HfS4Se2Zr2 (P-3m1, trigonal) was studied in BEEF-vdW, where its computed direct gap Eg,dir equals 1.267 eV.